- Sc2CuAg (P4/mmm): DFT-r2SCAN intensity reflection coefficient at 450 nm 33 %, intensity reflection coefficient at 550 nm 33 %, intensity reflection coefficient at 633 nm 45 %, intensity reflection coefficient at 650 nm 47 %
- Ti4W2C3P3 (C2/c): DFT-r2SCAN DOS at the Fermi level (SOC included) 0.32 per eV per atom, E<sub>coh</sub> with spin-orbit coupling 6.45 eV/atom
- BaSr<sub>17</sub> (C2/m): DFT-r2SCAN ⟨V<sub>Bader</sub>⟩(Ba) 53.5 Å³, ⟨V<sub>Bader</sub>⟩(Sr) 54.5 Å³
- BaAgIn2Ge (I4mm): DFT-r2SCAN volume-normalised absorption cross-section of a small spherical particle in water over 400–700 nm 12 μm²/μm³, volume-normalised absorption cross-section of a small spherical particle in water over 700–1350 nm 5.4 μm²/μm³